cobalt aluminum germanide CoAlGe (P4/nmm), (100) face, 7.8 Å film by DFT-PBEsol → surface energy 1.58 J/m2
Cs2Al2P2S (C2/m), (010) surface, 5.9 Å film by DFT-PBEsol → surface energy 0.51 J/m2
barium copper bismuth selenide BaCuBiSe$_{3}$ (P2$_{1}$/m), (010) face, 10.4 Å film by HSEsol (remark: doubtful: it includes the strain energy of another functional's geometry) → surface energy 0.55 J/m2
BiKSSe(11$\bar{2}$0) surface (R3m), 6.2 Å film by DFT-HSE06 → surface energy 0.45 J/m2
intermetallic HfTiBi(001) surface (Pnma), 9.1 Å film by PET-OMAD-S (machine-learned potential) → surface energy 1.32 J/m2
intermetallic ZrIn$_{2}$Al(100) surface (I4/mmm), 10.3 Å film by DFT (LDA) (remark: doubtful: it includes the strain energy of another functional's geometry) → surface energy 1.60 J/m2
yttrium indium selenide Y$_{8}$InSe$_{4}$ (I4/m), (101) face, 11.3 Å film by DFT-HSE06 (remark: doubtful: it includes the strain energy of another functional's geometry) → surface energy 1.04 J/m2
scandium zirconium nitride ScZrN$_{2}$ (R$\bar{3}$m), (11$\bar{2}$0) face, 11.2 Å film by PET-OMAD-S (machine-learned potential) → surface energy 2.97 J/m2
cadmium tin selenide CdSn$_{4}$Se$_{5}$ (I4/m), (100) face, 9.3 Å film by PET-MAD-S 1.6 (machine-learned potential) → surface energy 0.29 J/m2
InSbTe$_{4}$(010) surface (C2/m), 8.6 Å film by DFT-HSE06 (remark: doubtful: it includes the strain energy of another functional's geometry) → surface energy 0.18 J/m2
strontium rhodium arsenide SrRhAs (P2$_{1}$3), (001) face, 6.5 Å film by DFT-r2SCAN → surface energy 1.06 J/m2
gallium aluminum antimonide GaAlSb$_{2}$ (Pmn2$_{1}$), (100) face, 4.3 Å film by DFT-HSE06 → surface energy 0.45 J/m2
Sc2Ge (P4/nmm), (100) surface, 10.1 Å film by DFT-PBEsol → surface energy 1.41 J/m2
hR24-WB$_{3}$(10$\bar{1}$0) surface (R$\bar{3}$m), 7.5 Å film by DFT-PBEsol → surface energy 3.88 J/m2
antifluorite Mg$_{2}$Si(311) surface, 5.7 Å film by DFT-PBEsol → surface energy 1.25 J/m2
yttrium aluminum oxide Y$_{4}$Al$_{2}$O (I4/mmm), (100) face, 11.4 Å film by DFT-PBEsol → surface energy 1.20 J/m2